When the (101) surface plane of La₅YAg₄ in P4/mmm (11.0 Å film) is calculated with optB88-vdW, the D(E) averaged from about 0.2 eV below to about 0.2 eV above E_F is 1.310 states/eV per atom. When Cd substituting for Mg in CaMgScIn in F-43m (1 in 8) is calculated with r²SCAN+SOC, the D(E) averaged from about 0.4 eV below to about 0.4 eV above E_F is 0.594 states/eV per atom. We ran DFT-r2SCAN on a cadmium substitutional on indium in InAl₅P₂As₄ in Pm (1 in 4) and found that its a is 6.960 Å, its unit-cell edge length b is 3.982 Å, its unit cell dimension c is 9.896 Å, its ⟨d_NN⟩ (dopant site, 4-fold coordination) is 2.579 Å and its ΔV/V (per-atom volumes) is -0.169 %. We ran DFT-PBEsol on PbBrI in P6̄2m and found that its B_0 is 39 GPa. When YSb4Te7 in P-3m1 is calculated with r²SCAN+D3(BJ), the D(E) averaged from about 0.4 eV below to about 0.4 eV above E_F is 0.389 states/eV per atom. We ran DFT-PBEsol on InPO4 in I-4 (remark: without LO-TO splitting) and found that its highest Γ-point phonon frequency is 1012 cm-1. We ran DFT-r2SCAN on a neutral Zn vacancy in La13Zn2 in P-1 (30-atom cell, La-rich) and found that its formation energy E_f is 0.54 eV. We ran DFT-r2SCAN on the (010) surface plane of AuAsTe₄ in C2/m (8.4 Å film) and found that its surface energy σ is 0.33 J/m2. We ran DFT-r2SCAN on a rhenium substitutional on tantalum in 6H-Ba₄Ta₂O₉ in P6₃/m (1 in 4) (remark: doubtful) and found that its highest spin moment of any atom is 0.960 μ_B. We ran DFT-HSE06 on the (112̄0) surface plane of In₃Ga₂As₂Sb₃ in R3m (4.4 Å film) and found that its calculated E_g is 1.80 eV. When the (110) surface plane of Cs₂TaBr₆ in Fm3̄m (11.3 Å film) is calculated with r²SCAN+SOC, the D(E) averaged from about 0.2 eV below to about 0.2 eV above E_F is 1.050 states/eV per atom. We ran DFT-HSE06 on the (010) surface plane of VRh₅ in Cmmm (5.6 Å film) and found that its calculated E_g is 0.00 eV. When a neutral H interstitial in BaOsBiO6 in P312 (27-atom cell) is calculated with DFT-r2SCAN, the maximum host-atom displacement Δr_max is 0.688 Å. We ran DFT-r2SCAN on a silver substitutional on copper in SrCu₂Si₂ in I4/mmm (1 in 10) and found that its a is 4.195 Å, its unit cell dimension c is 9.963 Å, its ⟨d_NN⟩ (dopant site, 4-fold coordination) is 2.553 Å and its ΔV/V (per-atom volumes) is 1.706 %. When HfZr₂Ga₂ in P4/mbm is calculated with BLYP, the D(E) averaged from about 0.4 eV below to about 0.4 eV above E_F is 1.057 states/eV per atom. When a hafnium substitutional on plutonium in PuIr₂ in Fd3̄m (1 in 8) is calculated with DFT-PBEsol, the substitution energy is 0.30 eV. We ran DFT-r2SCAN on the (112̄0) surface plane of NiCu₂Al in R3m (3.9 Å film) and found that its electron work function is 4.47 eV. We ran PET-MAD-S 1.6 (machine-learned potential) on Y₃Pd₄Ga₄ in Immm and found that its Voigt–Reuss–Hill shear modulus is 28.80 GPa, its polycrystalline Young's modulus (Hill) is 78.91 GPa, its ν (Hill average) is 0.370, its longitudinal sound velocity v_l (polycrystalline) is 4.236 km s⁻¹, its polycrystalline shear wave velocity is 1.924 km s⁻¹ and its Debye temperature Θ_D from the average sound velocity is 242.7 K. When the (112̄0) surface plane of CoNiW₂P₄ in P3̄m1 (8.2 Å film) is calculated with DFT-HSE06, the electron work function is 5.00 eV. We ran r²SCAN+D3(BJ)+SOC on the (101̄0) surface plane of Y₄PdAg₂Ga in R3̄m (5.8 Å film) and found that its D(E) averaged from about 0.2 eV below to about 0.2 eV above E_F is 0.827 states/eV per atom. When a germanium substitutional on indium (11-fold site) in PdIn₂ in C2/m (1 in 24) is calculated with DFT-r2SCAN, the a is 6.298 Å, the unit-cell edge length b is 12.75 Å, the unit cell dimension c is 6.283 Å, the ⟨d_NN⟩ (dopant site, 11-fold coordination) is 3.034 Å and the ΔV/V (per-atom volumes) is -1.042 %. When Cd3Zn2Se2Te3 in Imm2 is calculated with PET-OMat-S (machine-learned potential), the B_0 is 41 GPa. We ran DFT-HSE06 on the (101̄0) surface plane of ScV₂B₆ in P6/mmm (18.1 Å film) and found that its D(E) averaged from about 0.2 eV below to about 0.2 eV above E_F is 0.191 states/eV per atom. When the (100) surface plane of CdHg₄Se₂Te₃ in I4̄m2 (6.8 Å film) is calculated with AM05, the CBM depth below vacuum is 4.06 eV. We ran PET-OMat-S (machine-learned potential) on TaTi₇N₄ in C2/m (far pair) and found that its defect pairing energy (negative when pairing is favourable) is 0.051 eV. We ran TM on Ru₂NiGa₃ in P4/mmm and found that its D(E) averaged from about 0.4 eV below to about 0.4 eV above E_F is 0.589 states/eV per atom. We ran HSEsol on KSrNb₂O₆ in Cmmm and found that its D(E) averaged from about 0.4 eV below to about 0.4 eV above E_F is 0.153 states/eV per atom. We ran optPBE-vdW on the (110) surface plane of WCr₅ in C2/m (11.0 Å film) and found that its calculated E_g is 0.00 eV. When a nickel substitutional on zinc in Sr₃Pt₇Zn₂ in C2/m (1 in 6) is calculated with DFT-r2SCAN, the D(E) averaged from about 0.4 eV below to about 0.4 eV above E_F is 0.493 states/eV per atom. We ran DFT-PBEsol on a zirconium substitutional on lanthanum in LaCo₄Al in P6̄m2 (1 in 6) and found that its D(E) averaged from about 0.4 eV below to about 0.4 eV above E_F is 1.174 states/eV per atom, its near-E_F spin polarization is -51.61 %, its total spin magnetic moment of the cell is 22.91 μ_B and its highest spin moment of any atom is 1.364 μ_B. We ran TASK on CsRbAu₂O₂ in Immm and found that its calculated E_g is 2.46 eV. We ran HSE06+D3 on a sheet of In₂Ga₂SSe₃ in Pm (2 layers) (remark: doubtful) and found that its CBM depth below vacuum is 4.19 eV.